Formula	Case	Theory	Remark	Result
ZnF2(110) + 1 ZnF2 unit	ligand transfer F* + Sn(acac)2 → acac* + SnF(acac), which hands acac to the added Zn atom (originally bonded to 5 F), 1.65 nm² cell	HSE06-D3(BJ)//r²SCAN+rVV10	not checked against measurements	energy change of reaction, separated reactants to products after desorption -1.17 eV; reaction energy from the separated reactants to the adsorbed products, before desorption -1.55 eV; energy of the desorbed gaseous product relative to its adsorbed state 0.38 eV
hydroxylated monoclinic HfO2(-111), with 2.3 terminal OH, 2.3 bridging OH and 2.3 H2O per nm²	O atom (bonded to H and C; donating an H bond to O) of intact adsorbed acetic acid, coverage 0.76 per nm²	r²SCAN ΔSCF on r²SCAN+rVV10 geometries	its lab check passed, but had no case like this; at best metastable, as a reacted form is lower	BE(O 1s) relative to E_vac of the surface prior to adsorption (single-line experimental calibration) 538.08 eV; ΔEB(O 1s) relative to the substrate line 3.34 eV; initial-state contribution to the O 1s core-level shift relative to the substrate peak 1.98 eV; core-hole screening contribution to the O 1s BE shift relative to the substrate signal 1.36 eV
HCO adsorbed on Rh(211) precovered with 1.7 (EtCp) per nm²	1.78 nm² cell	rev-vdW-DF2	this method missed its lab check on clean surfaces	E_form (ref. CH4(g), H2O(g), H2(g)) 0.98 eV
an O vacancy near the interface of amorphous ZrO2 on amorphous Al2O3	5.2 Å into the amorphous Al2O3 from interface 1, total charge 0, reaction: the O vacancy + H2 → 2 H on its cations	r²SCAN+rVV10 + transition-state theory with a kT/h prefactor	one path at one site in one model; not checked against measurements	lg(kf/s⁻¹), ZPE-corrected, at 125 °C 7.1; lg(kf/s⁻¹), ZPE-corrected, at 400 °C 9.7; log10 of the reverse-reaction rate per second with zero-point vibrational energy correction, 125 °C -12.0; log10 of the reverse-reaction rate per second with zero-point vibrational energy correction, 400 °C -1.6